Compound & Space group & Method & net magnetic moment μ [Bohr magnetons per atom] \\
\hline
Li$_{4}$WO$_{5}$ & No. 79 & r2SCAN meta-GGA & 0.00 \\
SrInAl & No. 62 & r2SCAN meta-GGA & 0.00 \\
MgMnS$_{4}$ & No. 14 & r2SCAN meta-GGA & 0.00 \\
PdB & No. 225 & r2SCAN meta-GGA & 0.00 \\